Computed values

the Se-for-N substitution at a threefold N bonded to three Ga, close to the Al$_2$O$_3$-on-GaN(0001) interface (d = 1.2 Å into GaN, interface 2: N-polar GaN(000$\bar{1}$)/Al$_2$O$_3$) was studied in HISS (remark: one site in one model; not checked against measurements), where its passivation reaction energy (negative if exothermic) exchanging atoms with trigonal Se and N2 molecules (Fermi level at mid-gap of GaN) equals -1.37 eV.
Within HISS, an N dangling bond backed by three Ga, with the N replaced by Se, near the Si$_3$N$_4$/polar Al$_{0.25}$Ga$_{0.75}$N interfaces (d = 1.0 Å into Al$_{0.25}$Ga$_{0.75}$N, interface 2: N-polar Al$_{0.25}$Ga$_{0.75}$N(000$\bar{1}$)/Si$_3$N$_4$) (remark: one site in one model; not checked against measurements) is found to have a passivation reaction energy (negative if exothermic) exchanging atoms with trigonal Se and N2 molecules (Fermi level at mid-gap of Al0.25Ga0.75N) of -0.57 eV.
an N dangling bond (backed by three Ga) with Se in place of the N near the interface of SiO2 on the polar faces of GaN (1.0 Å into the GaN from interface 2, the N face, (000-1), of GaN against SiO2) was studied in r2SCAN (remark: one site in one model; not checked against measurements), where its passivation reaction energy (negative if exothermic) exchanging atoms with trigonal Se and N2 molecules (Fermi level at mid-gap of GaN) equals -0.72 eV.